Simulation summary

| crystal | symmetry | method | lowest optical phonon at the zone centre (negative if imaginary) [cm⁻¹] |
|---|---|---|---|
| Ca2SnTe3 | Immm, No. 71 | GGA-PBEsol | 51.38 |